Computed values

- SrZrO$_{3}$ perovskite, (001)-oriented film under +3% biaxial strain, Pnma phase, pseudocubic axes with a ≤ b, single domain, constant strain, T = 0 K: r2SCAN+rVV10 with PBEsol's Born charges and ε∞ (remark: not checked against measurements) static relative permittivity ε$_{r}$ (lowest principal value) 31.0, middle eigenvalue of the static dielectric tensor 55.2, largest principal static dielectric constant 94.8
- eta2-CuAl: DFT-HSE06 (remark: not checked against measurements) resistivity–mean free path product ρλ, xx component along a, constant-λ approximation 14.9 ×10⁻¹⁶ Ω m², ρ$_{yy}$ λ along b in the constant-mean-free-path approximation 10.8 ×10⁻¹⁶ Ω m², (ρλ)_zz, constant mean free path 12.1 ×10⁻¹⁶ Ω m², ρλ product (constant mean free path), xz 1.93 ×10⁻¹⁶ Ω m², product of bulk resistivity and electron mean free path, averaged over current directions, with constant mean free path 12.2 ×10⁻¹⁶ Ω m²
- low quartz (silicon(IV) oxide), defect pair of a H interstitial and Sn substituting for Si, charge 0, spin 1/2, about C1 symmetry, nucleus: O with 1 Si at 1.60 Å and 1 Sn at 2.01 Å, 2.01 Å from the atom with the most spin: DFT-HSE06 ¹⁷O A-tensor eigenvalue of smallest magnitude -51.6 MHz, intermediate-magnitude principal value of the ¹⁷O hyperfine tensor -52.2 MHz, largest-magnitude principal value of the ¹⁷O hyperfine tensor -119 MHz, core correction A$_{1c}$ to the ¹⁷O Fermi-contact hyperfine coupling 17.6 MHz
- amorphous InGaO_x (In/Ga = 1/5), O atom (bonded to 1 In and 2 Ga; 2.74 Å from the defect) at an O vacancy (charge 0; the missing O was bonded to 3 Ga; nearest metals Ga at 1.4 Å, Ga at 1.5 Å, Ga at 2.3 Å, Ga at 2.7 Å and Ga at 3.4 Å): DFT-r2SCAN (remark: such values missed their lab check; a learned potential made the glass; includes a lasting rearrangement of the glass) ¹⁷O QCC (C_Q) 5.35 MHz, electric field gradient asymmetry parameter 0.46
- Al-doped HfO$_{2}$/SiO$_{2}$ bilayer on the Si(001) substrate, Si atom (bonded to 2 O at 1.63 to 1.64 Å and 2 Si at 2.35 to 2.38 Å; 0.5 Å into the Si from the Si/SiO2 interface at the channel's upper face) in a stack: HSE06 ΔSCF (remark: atoms' shifts narrowly missed their lab check; one small model of the interface; the frozen core made Si's shifts 12% too large in test molecules) Si 2p CLS vs. mean BE inside the Si 1.66 eV
- Cu substituting for Al at the coincidence interface of Al-terminated θ-CuAl2(001) with Ti(0001), substituting for Al 3.9 Å from the interface plane, one antisite atom per 1.08 nm², matched at 3:15 surface cells, rotated by 15°, Ti strained by 0.1% and -3.6%: DFT-r2SCAN (remark: not checked against measurements; an idealized interface, with no sites tried inside the Ti; the partner has distorted; may not be fully relaxed; the host has moments that may be an artifact; the interface was relaxed in a higher electronic state) E$_{seg}$ relative to a substitutional site in bulk CuAl$_{2}$ (negative if bound) -0.28 eV
- clean Co(0001) surface, Cl atom (in ClMoO2; bonded to Mo, and to Co of the surface) of reacted MoO2Cl2 (split into ClMoO2 (on Co) and Cl (on Co)), coverage 1.19 × 10¹⁴ cm⁻²: PBEsol ΔSCF on r2SCAN+rVV10 geometries (remark: its lab check passed, but had no case like this; other products may be lower) Cl 2p3/2 XPS peak position on a Fermi-referenced binding-energy scale calibrated with one measured line 198.84 eV
- clean Ru(0001) surface, Ru atom (bonded to 4 O, and to Ru of the surface) of intact adsorbed RuO4, coverage 0.99 × 10¹⁴ cm⁻²: RPBE ΔSCF on r2SCAN+rVV10 geometries (remark: its lab check passed, but had no case like this; partly dissociated, with a bond stretched by over 18%; at best metastable, as a reacted form is lower; less sure for a transition metal in a compound) Ru 3d5/2 XPS peak position on a Fermi-referenced binding-energy scale calibrated with one measured line 281.19 eV, Ru 3d5/2 chemical shift referenced to the substrate's own Ru 3d5/2 line 1.19 eV
- SiH on Mo(321): optB88-vdW//rev-vdW-DF2 (remark: the same calculation in rev-vdW-DF2 missed its lab check; some starts fell apart, so it may be short-lived) E$_{f}$ (vs. SiH$_{4}$(g), H$_{2}$(g)) -1.69 eV
- gas-phase reaction cyclo[C(CHCH3)CHCHCHCH] → cyclo[C(CHCH2)CHCHCHCH] + H: RPBE//PBE0-D3(BJ) Δ$_{r}$H(298 K) 308.6 kJ/mol
- YRu$_{2}$Si$_{2}$ (yttrium ruthenium silicide) (I4/mmm): DFT-r2SCAN (remark: not checked against measurements) percentage Ru s character of the projected density of states at the Fermi level 2 %, Ru-p fraction of the projected DOS at the Fermi energy 3 %, Ru d contribution to the projected density of states at the Fermi level 47 %
- N on O's site in amorphous In-Ga oxide (In:Ga = 1:1), at an O site originally bonded to Ga at 1.89 Å, Ga at 1.92 Å, In at 2.16 Å, Ga at 2.20 Å: DD-PBE0 (remark: a learned potential made the glass; not checked against measurements, and a related check on crystals missed; a single hole may be bound too weakly; one site in one model) E$_{CBM}$ - E(0/-) 1.49 eV, acceptor ionization energy (0/-) 2.26 eV
- interstitial O in amorphous In-Ga oxide (In:Ga = 1:2), at a site where it rests at charge 0 as a peroxide ion, with O bonded to Ga at 1.93 Å, In at 2.58 Å, and O bonded to In at 2.09 Å, In at 2.22 Å: DFT-r2SCAN (remark: a learned potential made the glass; not checked against measurements, and a related check on crystals missed; a single hole may be bound too weakly; one site in one model) U_eff -0.47 eV
- gaseous SbO2F, name: fluorodioxoantimony: binary-encounter-Bethe (BEB) theory on Hartree-Fock orbitals with an ωB97M-V threshold (remark: not checked against measurements) electron-impact TICS at 100 eV 6.76 Å², electron-impact TICS at 200 eV 5.87 Å², electron-impact TICS at 500 eV 3.70 Å², electron-impact TICS at 1000 eV 2.31 Å²
- gas-phase dissociative electron attachment e⁻ + GeMe2Cl2 → GeMe2Cl⁻ + Cl: B2GP-PLYP-D3(BJ)//ωB97X-D3(BJ) (remark: not checked against measurements) thermodynamic threshold (T = 0 K) 2.28 eV
- monoclinic hafnium(IV) oxide, defect pair of Mg substituting for Hf and C substituting for O, charge +1, at a 3-fold site of O, C1 symmetry, atom: the defect's C, with 2 O, 1 Mg and 2 Hf as neighbours: DFT-r2SCAN maximum eigenvalue of the atom's 3×3 on-site Hessian block (all other atoms frozen) 32.0 eV/Å², on-site force constant along the intermediate principal axis (all other atoms fixed) 16.8 eV/Å², on-site IFC (softest axis, other atoms fixed) 14.2 eV/Å²
- CHCHCH adsorbed on the Al-terminated θ-CuAl$_{2}$(001) surface: r2SCAN+rVV10//rev-vdW-DF2 (remark: the same calculation in rev-vdW-DF2 missed its lab check) E$_{f}$ (vs. CH$_{4}$(g), H$_{2}$(g)) 3.33 eV
- amorphous InGaZnO4 (cooled at 3 K/ps), O atom (bonded to 2 In, 1 Ga and 1 Zn; 2.63 Å from the defect) at an O vacancy (charge +2; the missing O was bonded to 1 In, 1 Ga and 2 Zn; nearest metals Ga at 1.9 Å, In at 2.1 Å, Zn at 2.5 Å, Zn at 2.5 Å and In at 3.7 Å): LAK on r2SCAN geometries (remark: such values missed their lab check; a learned potential made the glass; the sign means little, as η is near 1) ¹⁷O QCC (C_Q) 3.25 MHz
- (21$\bar{3}$3) twin interface in MoP (WC type): RPBE (remark: not checked against measurements) interfacial work of separation 2.29 J m-2
- amorphous Al2O3 with 7.2 OH per nm², reaction O-H* + AlMe2(OiPr) → O-AlMe(OiPr)* + CH4 (AlMe2(OiPr) = isopropoxodimethylaluminium) at a full inhibitor layer of acetylacetone (enol) (bound by Hacac + OH* → C5H7O2* + H2O; 3.6 per nm²), 1.11 nm² cell, gas at 10 Pa: transition-state theory on ωB97M-V//r2SCAN+rVV10 (remark: not checked against measurements; one patch of a glass that a learned potential made; the slab has a lower form; with estimated vibrations) log10 of the site-normalised net rate (s⁻¹) at 150 °C, parallel reactions not considered -7.4, log10 of the site-normalised net rate (s⁻¹) at 250 °C, parallel reactions not considered -5.0, log10 of the site-normalised net rate (s⁻¹) at 350 °C, parallel reactions not considered -4.9
- substrate-free ZrO$_{2}$ film 8 cation layers thick, cut parallel to the (110) plane of the monoclinic P21/c crystal, H$_{2}$O coverage of 5 per 39 Å² on each side: one-shot HSE06 on r2SCAN+rVV10 orbitals and geometries (remark: the same calculation in r2SCAN+rVV10 missed its lab check) surface energy σ (mean of both faces, relative to the crystal and free H2O at 0 K) -0.63 J m-2, integral adsorption energy per H$_{2}$O, starting from the uncovered film (negative for exothermic uptake) -0.965 eV
- the gas-phase ion-pair formation e⁻ + ZnMe2(NHMe2) → ZnMe(NHMe2)⁺ + CH3⁻ + e⁻: PBE0-D3(BJ)//ωB97X-D3(BJ) (remark: not checked against measurements) thermodynamic threshold (T = 0 K) 7.90 eV
- Si(100)-(2×1):H with one H per dimer atom, etch step (*Si)2(*SiH)SiF + HF(g) → (*Si)(*SiH)SiF2 + *SiH (HF breaking the Si-Si back bond; doped with As; As in place of a subsurface Si, two bonds from the site), supercell cross-section 1.18 nm²: rev-vdW-DF2//r2SCAN+rVV10 (remark: r2SCAN+rVV10 missed its lab check on barriers; a lower path may exist; a state is metallic, and so sensitive to the k-mesh; for very heavy doping, and the dopant's effect is uncertain by about 0.1 eV) activation energy from the adsorbed state 1.53 eV, transition state energy E$_{TS}$ referenced to the free reactants 1.18 eV, reverse barrier height 1.81 eV
- wurtzite Al$_{0.67}$Sc$_{0.33}$N alloyed with Mg at 2.08% of the metal sites and O at 2.08% of the non-metal sites, zero pressure, one Al$_{31}$Sc$_{16}$MgN$_{47}$O SQS: DFT-PBEsol (remark: the same calculation in r2SCAN+rVV10 missed its lab check) square of the thickness-mode electromechanical coupling factor k$_{t}$ 26.8 %
- the first intermediate in the aqueous cleavage of the Si-N bond of Si(NHSiH3)3-NH2 (a cluster model of silicon nitride) by H2SO4, 3 further explicit waters, etchant at 1 mol/L, its parts already together, associative path; at this point: adduct: B3LYP-D4/C-PCM interatomic distance r(Si-N) for the bond to the departing group 2.018 Å, internuclear separation R(Si–O) of the new bond 1.837 Å, ∠(new ligand–central atom–leaving group) 175 deg
- Si-terminated tetragonal MoSi$_{2}$(112) with Sn substituted for one first-layer Si atom: RPBE on rescaled rev-vdW-DF2 geometries (remark: the same calculation in rev-vdW-DF2 missed its lab check on pure metals) substitutional energy of Sn at the Si site (reference states: crystalline α-Sn and Si) -0.39 eV, segregation energy relative to the equivalent site 4.4 Å below the surface (negative if this site is favored) -2.35 eV
- one Au atom on free-standing monolayer 1T-PtSe2 with one Pt vacancy: rev-vdW-DF2 on r2SCAN+rVV10 geometries (remark: the same calculation in r2SCAN+rVV10 missed its lab check) energy at the penetration transition state, referenced to the free atom -1.46 eV, energy relative to an adatom on the pristine sheet at the transition state for passing through -0.06 eV
- CH$_{2}$CH* dissociation to CH$_{2}$C* + H* at the (111) surface of iridium: optB88-vdW//rev-vdW-DF2 (remark: the same calculation in rev-vdW-DF2 missed its lab check) barrier height from the adsorbed reactant to the transition state 0.26 eV
- amorphous In-Ga-Zn-O (In:Ga:Zn = 2:1:1), O atom (bonded to 3 In and 1 Ga; 2.46 Å from the defect) at interstitial H (charge +1; as a hydroxyl; nearest metals Zn at 2.4 Å, Ga at 2.5 Å, In at 2.6 Å, In at 2.7 Å and In at 2.7 Å): LAK on r2SCAN geometries (remark: such values missed their lab check; a learned potential made the glass; the sign means little, as η is near 1) ¹⁷O QCC (C_Q) -2.97 MHz
- MAX-phase Mo$_{2}$GaC, geometry optimized at the r²SCAN level: LAK ballistic conductance per unit area across the (0001) plane 0.519 ×10¹⁵ S/m², ballistic conductance per unit area across the (10$\bar{1}$0) plane 0.884 ×10¹⁵ S/m², ballistic conductance per unit area across the (11$\bar{2}$0) plane 0.885 ×10¹⁵ S/m², ballistic conductance per unit area across the (10$\bar{1}$1) plane 0.875 ×10¹⁵ S/m²
- HfZrO4 (Pc), Fe on Hf's site, polar orthorhombic phase, Hf and Zr in alternate (001) planes, charge -1, spin 5/2, about C1 symmetry, nucleus: O with 1 Fe at 2.01 Å and 2 Zr at 2.02 to 2.15 Å, 2.01 Å from the atom with the most spin: DD-PBE0 on HSE06 geometries a$_{iso}$(¹⁷O) -12.1 MHz, oxygen-17 anisotropic hyperfine constant b, defined by A∥ = a + 2b -3.24 MHz, ¹⁷O C$_{Q}$ -2.16 MHz, integrated spin magnetization in the atom's Voronoi volume 0.131 electrons
- the gas-phase dissociative ionization e⁻ + Al(iPr)Cl → Al(iPr) + Cl⁺ + 2 e⁻: CCSD(T)//ωB97X-D3(BJ) (remark: not checked against measurements) thermodynamic threshold (T = 0 K) 16.52 eV